Calculated properties

According to HSE06-D3(BJ)//r²SCAN+rVV10, MoO2Cl2 adsorbed on a full inhibitor layer of CF3C2H4SH (bound by CF3C2H4SH + NH2* → C3H4SF3* + NH3; 3.4 per nm²) on amorphous Si₃N₄ with 4.3×10¹⁴ cm⁻² NH₂ and 4.3×10¹⁴ cm⁻² NH (1.16 nm² of surface per supercell) (remark: not checked against measurements; one patch of a glass that a learned potential made; the slab has a lower form) has a molecular adsorption energy (negative if bound) of -0.52 eV.
At the optB88-vdW//r²SCAN+rVV10 level, tetrakis(dimethylamido)zirconium adsorbed on hydroxylated monoclinic ZrO2(-111), with 4.5 bridging OH per nm² (1.33 nm² cell) (remark: not checked against measurements; includes a rearrangement of the surface) shows a molecular adsorption energy (negative if bound) of -2.83 eV.
According to optB88-vdW//r²SCAN+rVV10, bis(ethylbenzene)molybdenum adsorbed on a full inhibitor layer of 3-hexyne (bound by hexyne → C6H9* + ½ H2; 3.3 per nm²) on clean Mo(110) surface (1.54 nm² of surface per supercell) (remark: not checked against measurements; a structure isn't fully relaxed) has a molecular adsorption energy (negative if bound) of -1.02 eV.
According to rev-vdW-DF2//r²SCAN+rVV10, FC6H4NH2 adsorbed on a-SiO₂ (4.1 OH/nm²) (1.45 nm² of surface per supercell) (remark: not checked against measurements; one patch of a glass that a learned potential made; the slab has a lower form) has a molecular adsorption energy (negative if bound) of -1.07 eV.
According to optB88-vdW//r²SCAN+rVV10, pentakis(dimethylamido)tantalum adsorbed on a full inhibitor layer of (dimethylamino)trimethylsilane (bound by SiMe3(NMe2) → SiC5H14N* + ½ H2; 2.0 per nm²), less one molecule per cell, on clean W(110) surface (1.48 nm² of surface per supercell) (remark: not checked against measurements; its electronic state is in doubt) has a molecular adsorption energy (negative if bound) of -1.49 eV.
According to rev-vdW-DF2//r²SCAN+rVV10, tetrakis(dimethylamido)hafnium adsorbed on a full inhibitor layer of 3-hexyne (bound by hexyne → C6H9* + H*; 2.6 per nm²), less one molecule per cell, on bare C54-TiSi2(001) (1.57 nm² cell) (remark: not checked against measurements; the slab has a lower form) has a molecular adsorption energy (negative if bound) of -1.64 eV.
According to optB88-vdW//r²SCAN+rVV10, tricarbonyl(trimethylenemethane)ruthenium adsorbed on a full inhibitor layer of pivalic acid (bound by tBuCOOH → C5H9O2* + ½ H2; 3.9 per nm²) on bare TiN(100) (1.78 nm² cell) (remark: not checked against measurements; its electronic state is in doubt; the reference layer relaxed to a lower form) has a molecular adsorption energy (negative if bound) of -0.49 eV.
At the optB88-vdW//r²SCAN+rVV10 level, tetrakis(dimethylamido)zirconium adsorbed on bare Cu(111) (0.88 nm² cell) (remark: not checked against measurements; crowded by its periodic images) shows a molecular adsorption energy (negative if bound) of -1.67 eV.
According to RPBE//r²SCAN+rVV10, iodoethane adsorbed on bare Ru(0001) (1.01 nm² cell) (remark: not checked against measurements) has a molecular adsorption energy (negative if bound) of -0.40 eV.
At the RPBE//r²SCAN+rVV10 level, bis(cyclopentadienyl)ruthenium adsorbed on clean Pt(111) surface (1.07 nm² of surface per supercell) (remark: not checked against measurements; crowded by its periodic images; its electronic state is in doubt; the adsorbed molecule has a nearly broken bond) shows a molecular adsorption energy (negative if bound) of 0.55 eV.
According to optB88-vdW//r²SCAN+rVV10, methoxo(methyl)bis(methylcyclopentadienyl)hafnium adsorbed on a full inhibitor layer of butanethiol (bound by BuSH + OH* → C4H9S* + H2O; 3.3 per nm²) on a-HfO₂ (6.7 OH/nm²) (1.19 nm² of surface per supercell) (remark: not checked against measurements; one patch of a glass that a learned potential made) has a molecular adsorption energy (negative if bound) of -1.32 eV.
At the optB88-vdW//r²SCAN+rVV10 level, MoCl5 adsorbed on a full inhibitor layer of butylphosphonic acid (bound by BuPO3H2 + OH* → PC4H10O3* + H2O; 5.4 per nm²), less one molecule per cell, on amorphous Al2O3 with 7.2 OH per nm² (1.11 nm² cell) (remark: not checked against measurements; includes a rearrangement of the surface; one patch of a glass that a learned potential made; the reference layer relaxed to a lower form; the slab has a lower form) shows a molecular adsorption energy (negative if bound) of -1.51 eV.
According to HSE06-D3(BJ)//r²SCAN+rVV10, bis(ethylcyclopentadienyl)ruthenium adsorbed on a full inhibitor layer of aniline (bound by aniline + OH* → C6H6N* + H2O; 2.7 per nm²), less one molecule per cell, on a-TiO₂ (4.1 OH/nm²) (1.46 nm² of surface per supercell) (remark: not checked against measurements; one patch of a glass that a learned potential made) has a molecular adsorption energy (negative if bound) of -1.28 eV.
At the r²SCAN+rVV10 level, SiH4 adsorbed on bare Ge(100), with buckled dimers (p(2×2)) (1.28 nm² cell) shows a molecular adsorption energy (negative if bound) of -0.37 eV.
According to ωB97M-V//r²SCAN+rVV10, (cyclopentadienyl)trimethoxohafnium adsorbed on Si(100) (2×1) reconstructed surface with every dimer atom capped by one H (1.18 nm² of surface per supercell) (remark: not checked against measurements) has a molecular adsorption energy (negative if bound) of -0.67 eV.
According to r²SCAN+rVV10, tetrakis(dimethylamido)molybdenum adsorbed on Cu₂O(100) model of the Cu native oxide, with 5.6 bridging OH sites per nm² (1.43 nm² of surface per supercell) (remark: not checked against measurements) has a molecular adsorption energy (negative if bound) of -1.12 eV.